Calculated properties

When H-covered GaN(10-10) at a coverage of 6.1 H atoms/nm², starting from the clean surface (surface area of 0.99 nm² per cell) is calculated with r²SCAN+rVV10, the ΔE$_{vac}$ vs. the unmodified surface (referenced to the potential deep in the slab) is -0.08 eV. We ran r²SCAN on a Ga atom (bonded to 5 O at 1.89 to 2.12 Å) in indium gallium oxide (amorphous, 1 In per 2 Ga) (pristine, quenched model 5) (remark: such values missed their lab check; a learned potential made the glass) and found that its NQCC C_Q for Ga-71 is -21.8 MHz and its quadrupole asymmetry parameter η is 0.46.